Calculated properties

With DFT-r2SCAN, we obtain for EuMnB₄ in Cmmm, No. 65 (remark: the magnetic order is undecided) a largest site-resolved magnetic moment of 6.42 Bohr magnetons, a magnetisation μ_0M of 1.33 T, an unsigned degree of spin polarisation at E_F of 62 % and a min(E_non-FM) − E_FM of -80.3 meV per magnetic atom.